tetragonal ordered Zn₀.₅Cd₀.₅Te in No. 115 was studied in HSE06@PBE, where its calculated band gap equals 1.69 eV.
Within r²SCAN, hexagonal PtAu in No. 187 (-1% uniaxial strain along [0001]) is found to have a density of states within about 0.2 eV of the Fermi level of 0.479 states/eV per atom, a mean Fermi velocity of 7.702 10⁵ m/s, an energy relative to the unstrained cell of 0.740 meV/atom and a uniaxial stress, positive in tension of -1.806 GPa.
Within rev-vdW-DF2, SnWTe4 in P-6m2 (-1.5% biaxial strain in the (0001) plane) is found to have a volume of 27.7 Å³/atom.
Within GGA-PBEsol, orthorhombic Hf₂ZrSiO₈ in No. 21 is found to have a mean electron mass of 0.77 m_e.
matlockite-type BiOBr (+1.6% biaxial strain in the (001) plane) was studied in PBE+D3(BJ), where its static permittivity equals 58.2.
Within MACE-MPA-0 (machine-learned potential), orthorhombic Ta₅CrC₆ in No. 65 is found to have a bulk modulus of 352 GPa.
Bi2SSeTe in R3m was studied in DFT-LDA, where its volume equals 28.0 Å³/atom.
trigonal CoCuAl in No. 156 was studied in EAM (force field) (remark: doubtful: it relaxed to a cell whose proportions differ from the given one's by over 8%), where its bulk modulus equals 83 GPa.
Within r²SCAN, RbAgNiF5 in Imma is found to have a largest spin moment on one atom of 1.670 μB.
orthorhombic AlTaO₄ in No. 36 (+1.5% biaxial strain in the (001) plane) was studied in GGA-PBEsol, where its energy relative to the unstrained cell equals 5.141 meV/atom and its mean in-plane stress, positive in tension equals 4.618 GPa.
trigonal GaBiO₄ in No. 152 was studied in WC (remark: doubtful: it includes the strain energy of another functional's geometry), where its energy of formation equals -1.00 eV/atom.
Within PET-OMat-S (machine-learned potential), tetragonal ordered Sr₀.₅Ca₀.₅TiO₃ in No. 121 (-3% biaxial strain in the (001) plane) is found to have a volume of 11.4 Å³/atom.
Within rev-vdW-DF2, α-PbO in P4/nmm is found to have a hole mass (harmonic mean over directions) of 3.061 m_e.
Within vdW-DF, monoclinic NiCu₅ in No. 12 is found to have a density of states within about 0.2 eV of the Fermi level of 0.463 states/eV per atom.
Within optB88-vdW, monoclinic ordered PtS₀.₅Se₁.₅ in No. 8 (-1.6% biaxial strain in the (100) plane) (remark: doubtful) is found to have a density of states within about 0.2 eV of the Fermi level of 0.189 states/eV per atom.
Within GGA-PBEsol, ZrMn₂ Laves phase (+1.5% uniaxial strain along [11-20]) is found to have a density of states within about 0.4 eV of the Fermi level of 1.293 states/eV per atom, a spin polarisation near the Fermi level of 11.78 %, a largest spin moment on one atom of 0.810 μB, an energy relative to the unstrained cell of 0.960 meV/atom and a uniaxial stress, positive in tension of 1.400 GPa.
Within PW91, Sn2CGe in Pm (at 6 GPa) is found to have a volume of 18.8 Å³/atom.
Within r²SCAN, rhombohedral Na₂SnWO₆ in No. 148 is found to have a volume of 11.7 Å³/atom.
GaAlAs2 in Pmc21 was studied in PET-OMat-S (machine-learned potential) (remark: without LO-TO splitting), where its top optical phonon equals 353 cm-1.
Na4Br3Cl in Pm-3m (+2% biaxial strain in the (001) plane, other dimensions held) was studied in GGA-PBEsol, where its calculated band gap equals 4.15 eV.
Within DFT-LDA, cubic Pd₂AuHg in No. 225 (remark: doubtful: the cell is unstable against strain in DFT) is found to have an elastic constant C11 of 164.1 GPa, an elastic constant C12 of 195.4 GPa and an elastic constant C44 of 99.13 GPa.
Within SevenNet-0 (machine-learned potential), tetragonal LiAlTi₂O₆ in No. 123 is found to have a volume of 11.2 Å³/atom.
CaLuB6C6 in R3m was studied in PBE+D3 (remark: doubtful), where its density of states within about 0.4 eV of the Fermi level equals 0.251 states/eV per atom.
monoclinic ordered CoW₀.₅Mo₀.₅O₄ in No. 3 (-2.4% uniaxial strain along [100]) was studied in GGA-PBE, where its net moment equals 0.50 μB/atom.